Formula & Case & Functional & Remark & Standard Gibbs energy change (ΔG°, 25 °C) [kJ/mol] \\
\hline
the aqueous conversion of [Sb(C2H3O2)(OH)2(H2O)] (seesaw, singlet, ligand bound by 1 carboxyl O) to [Sb(C2H4O2)(OH)3] (seesaw, singlet, ligand bound by 1 carboxyl O, protonated at carboxyl O) & balanced by liquid water; ligand, in any protonation state: acetate & PBE0-D3(BJ)/SMD//B3LYP-D4 with no outer waters & not checked against measurements & 2.2 \\